Calculated properties

Cu2InGaO4 (space group C2/m), at 2.5 GPa; r²SCAN; lattice constant a 11.59 Å; lattice constant b 3.103 Å; lattice constant c 5.429 Å; density 6.460 g/cm³; mean distance to the nearest neighbour 1.889 Å; shortest distance from In to its first shell of neighbours 2.142 Å
AgLiNi2O4 (space group P63/mmc, #194); PBE+U; lattice constant a 2.991 Å; lattice constant c 23.44 Å